Q: What does DFT-r2SCAN give for the (100) surface of La3CoBi in I4/mcm (7.4 Å film)?
A: The workfunction is 2.19 eV.